| Crystal | System | Method | Remark | Result |
|---|---|---|---|---|
| Hf0.5Zr0.5O2, polar orthorhombic phase (Pca21) | in-plane lattice fixed to the polar phase's (001) plane at +2% biaxial strain, most stable orientation of this phase, one Hf16Zr16O64 special quasirandom structure | HSE06 on r²SCAN+rVV10 geometries | not checked against measurements | theoretical energy band gap 5.64 eV |
| monoclinic P21/c HfO2 with 6.25% cation-site La doping and 1.56% of O sites vacant for charge compensation | in-plane lattice fixed to the polar phase's (001) plane at -3% biaxial strain, most stable orientation of this phase, one Hf30La2O63 special quasirandom structure | r2SCAN | not checked against measurements | theoretical energy band gap (counting any defect levels) 4.18 eV |
| TiO2:Ga,Ta (rutile, 4 Ga_Ti + 4 Ta_Ti in 8 f.u.) | most stable configuration found, cell and ions fully relaxed, P-421m symmetry | HSE06 on r²SCAN+rVV10 geometries | not checked against measurements | theoretical energy band gap 4.04 eV |
| perovskite SrTiO3 with 2 La for Sr and 2 Ga for Ti in 8 formula units | one quasi-random cell, stress-free, space group Amm2 | DD-PBE0 on r²SCAN+rVV10 geometries | not checked against measurements; its symmetry isn't settled | theoretical energy band gap 3.58 eV |
| wurtzite polymorph of AlN | film orientation (0001), biaxial strain -3%, switching path: uniform, via layered hexagonal | HSE06 on r²SCAN+rVV10 geometries | - | theoretical energy band gap (at the transition state) 5.17 eV |
| (31-40)-plane 180° domain wall of wz-AlP | stepped IDB* (a kink each 3½ cells), propagating through movement of those kinks, under -3% c-plane biaxial strain | r²SCAN+rVV10 | not checked against measurements; small changes of the gap are unreliable | theoretical energy band gap (of a single domain, on the supercell's k-mesh) 2.10 eV; theoretical energy band gap (with the walls, on the supercell's k-mesh) 2.14 eV; valence-band offset relative to a single domain -0.03 eV; conduction band edge relative to a single domain's 0.01 eV |
| Ruddlesden-Popper Ca3Hf2O7 | (001) film at +2% biaxial strain, space group Cmc21 | HSE06 on r²SCAN+rVV10 geometries | not checked against measurements | theoretical energy band gap 6.02 eV |
| monoclinic ZrO2, space group P21/c, with Ti substituted on 6.25% of the cation sublattice | in-plane lattice fixed to the polar phase's (111) plane at -2% biaxial strain, most stable orientation of this phase, one Zr30Ti2O64 special quasirandom structure | PBEsol | not checked against measurements; the monoclinic phase is strongly distorted | theoretical energy band gap (counting any defect levels) 3.37 eV |
| rock salt Al0.83Sc0.17N with O on 6.25% of the anion sites and compensating vacancies on 2.08% of the cation sites | stress-free, one quasi-random Al39Sc8N45O3 cell | HSE06 on r²SCAN+rVV10 geometries | this method missed its lab check | theoretical energy band gap (counting any defect levels) 3.51 eV |
| Ruddlesden-Popper form of Ba3Hf2O7 | (001) film, +2% epitaxial strain, I4/mmm structure | DD-PBE0 on r²SCAN+rVV10 geometries | not checked against measurements; functionals give different space groups | theoretical energy band gap 5.48 eV |
| ZrO2:Lu,Ta (12.5 and 12.5 cat%, respectively) in the monoclinic P21/c phase | 0 GPa, Zr24Lu4Ta4O64 quasirandom supercell, single configuration | HSE06 | not checked against measurements | theoretical energy band gap (counting any defect levels) 4.98 eV |
| polar orthorhombic (Pca21) ZrO2 with Sr on 3.12% of the cation sites and compensating vacancies on 1.56% of the O sites | (001) film at +2% biaxial strain, one quasi-random Zr31SrO63 cell, uniform polarization reversal with the polar and spacer layers swapping roles | HSE06 on r²SCAN+rVV10 geometries | - | theoretical energy band gap (at the transition state) 5.07 eV |
| zb-Al0.75Sc0.25N supercell whose cation sublattice is 8.33% hafnium and whose anion sublattice is 8.33% carbon | 0 GPa, Al32Sc12Hf4C4N44 quasirandom supercell, single configuration | HSE06 on r²SCAN+rVV10 geometries | this method missed its lab check | theoretical energy band gap (counting any defect levels) 2.82 eV |
| monoclinic (P21/c) ZrO2 with Ga on 6.25% and Sc on 6.25% of cation sites and compensating vacancies on 3.12% of O sites | 0 GPa, Zr28Ga2Sc2O62 quasirandom supercell, single configuration | HSE06 on r²SCAN+rVV10 geometries | not checked against measurements | theoretical energy band gap (counting any defect levels) 5.08 eV |
| superlattice of alternating rutile TiO2 and GeO2 layers in the (110) orientation | 1 and 1 cation planes in turn, stress-free, space group Pmmm | r²SCAN+rVV10 | not checked against measurements | theoretical energy band gap 1.89 eV |
| orthorhombic antipolar Hf0.5Zr0.5O2 (space group No. 61, Pbca) containing cerium on 6.25% of its cation sites | in-plane lattice fixed to the polar phase's (111) plane at +3% biaxial strain, most stable orientation of this phase, one Hf15Zr15Ce2O64 special quasirandom structure | LDA | not checked against measurements | theoretical energy band gap (counting any defect levels) 2.08 eV |
| perovskite (CaTiO3)_8 containing 1 Ti-site Al and 1 O-site F | energetically preferred among sampled configurations, mechanically free, P1 structure | HSE06 on r²SCAN+rVV10 geometries | not checked against measurements | theoretical energy band gap 3.85 eV |
| monoclinic (P21/c) HfO2 with Gd on 12.5% of the cation sites, Ce on 6.25% of the cation sites and compensating vacancies on 3.12% of the O sites | stress-free, one quasi-random Hf26Gd4Ce2O62 cell | HSE06 | not checked against measurements; 4f levels left out | theoretical energy band gap (counting any defect levels) 3.92 eV |
| Zn-Hf co-doped wurtzite Al0.75Sc0.25N with 4.17% Zn and 4.17% Hf on the cation sites | 0 GPa, Al32Sc12Hf2Zn2N48 quasirandom supercell, single configuration | HSE06 | this method missed its lab check | theoretical energy band gap (counting any defect levels) 4.15 eV |
| tetragonal P42/nmc phase of ZrO2 with La (6.25% of cation sites) and Ga (6.25% of cation sites), charge-balanced by vacancies on 3.12% of the O sublattice | 0 GPa, Zr28La2Ga2O62 quasirandom supercell, single configuration | HSE06 on r²SCAN+rVV10 geometries | not checked against measurements | theoretical energy band gap (counting any defect levels) 5.54 eV |
| 5-layer stack of InSe in AbbA BccB CaaC AbbA BccB stacking | atomic planes listed from the bottom, A/B/C for anions and a/b/c for cations | optB86b-vdW | not checked against measurements | theoretical energy band gap 0.60 eV |
| monoclinic P21/c Hf0.5Zr0.5O2 with 3.12% cation-site Be doping and 1.56% of O sites vacant for charge compensation | in-plane lattice fixed to the polar phase's (001) plane at +2% biaxial strain, most stable orientation of this phase, one Zr16Hf15BeO63 special quasirandom structure | HSE06 on r²SCAN+rVV10 geometries | not checked against measurements | theoretical energy band gap (counting any defect levels) 5.26 eV |
| polar Pca2₁ HfO2 with cation-site fractions of 6.25% Al and 6.25% Ta | (001) film, -2% epitaxial strain, one Hf28Al2Ta2O64 SQS supercell | HSE06 on r²SCAN+rVV10 geometries | not checked against measurements | theoretical energy band gap (counting any defect levels) 5.40 eV |
| GaN (wurtzite), Dy content 16.7% of cation sites | 0 GPa, Ga40Dy8N48 quasirandom supercell, single configuration | PBEsol | the same calculation in HSE06 missed its lab check; 4f levels left out | theoretical energy band gap (counting any defect levels) 1.86 eV |
| polar orthorhombic (Pca21) Hf0.5Zr0.5O2 with Y on 3.12% of the cation sites, Sc on 3.12% of the cation sites and compensating vacancies on 1.56% of the O sites | stress-free, one quasi-random Hf15Zr15YScO63 cell, lowest unconstrained path found for polarization reversal in 32 formula units | HSE06 on r²SCAN+rVV10 geometries | - | theoretical energy band gap (at the transition state) 5.35 eV |
| perovskite BaSnO3 | (111) film at -2% biaxial strain, space group R-3m | HSE06 on r²SCAN+rVV10 geometries | not checked against measurements | theoretical energy band gap 2.95 eV |
| ZrO2:In,Nb (3.12 and 3.12 cat%, respectively) in the monoclinic P21/c phase | 0 GPa, Zr30InNbO64 quasirandom supercell, single configuration | HSE06 on r²SCAN+rVV10 geometries | not checked against measurements | theoretical energy band gap (counting any defect levels) 4.60 eV |
| layered hexagonal phase of AlN with a gadolinium cation fraction of 8.33%, constrained to stay flat | epitaxial constraint: wurtzite-phase (0001), biaxial strain +1%, single quasirandom configuration, Al44Gd4N48 | r2SCAN | the same calculation in HSE06 missed its lab check; 4f levels left out | theoretical energy band gap (counting any defect levels) 2.92 eV |
| monoclinic P21/c ZrO2 with 6.25% cation-site Mg doping and 3.12% of O sites vacant for charge compensation | in-plane lattice fixed to the polar phase's (001) plane at -2% biaxial strain, most stable orientation of this phase, one Zr30Mg2O62 special quasirandom structure | HSE06 on r²SCAN+rVV10 geometries | not checked against measurements | theoretical energy band gap (counting any defect levels) 5.29 eV |
| polar orthorhombic (Pca21) HfO2 with Y on 3.12% of the cation sites, Gd on 3.12% of the cation sites and compensating vacancies on 1.56% of the O sites | stress-free, one quasi-random Hf30YGdO63 cell, uniform polarization reversal with oxygen crossing the cation planes, through Pbcm | HSE06 on r²SCAN+rVV10 geometries | 4f levels left out | theoretical energy band gap (at the transition state) 4.83 eV |
| a stack of α-In2Se3 (fourfold side down), α-In2Se3 (fourfold side up) and α-In2Se3 (fourfold side down) (bottom to top) in AbBcA BaCcB CaAbC stacking | sites lettered from the bottom, anions in capitals | optB86b-vdW | not checked against measurements | theoretical energy band gap 0.39 eV |
| perovskite SrTiO3 | (111) film at -1% biaxial strain, space group C2/c | HSE06 on r²SCAN+rVV10 geometries | not checked against measurements; its symmetry isn't settled | theoretical energy band gap 3.47 eV |